1. Ca5CdO6 (space group C2/m): r2SCAN theoretical density 4.15 g cm⁻³, E_compound − E_competing phases 0 meV atom⁻¹, atomisation energy per atom 5.28 eV per atom
2. ScLi3O3 (space group P-31m): r2SCAN theoretical density 2.84 g cm⁻³, E_compound − E_competing phases 101 meV atom⁻¹, atomisation energy per atom 5.07 eV per atom
3. HfTl2Se3 (space group P21/m): r2SCAN+rVV10 theoretical density 8.22 g cm⁻³, E_compound − E_competing phases -10 meV atom⁻¹, atomisation energy per atom 4.28 eV per atom
4. melilite-type Be2Y2GeO7: r2SCAN theoretical density 4.83 g cm⁻³, E_compound − E_competing phases -20 meV atom⁻¹, atomisation energy per atom 6.43 eV per atom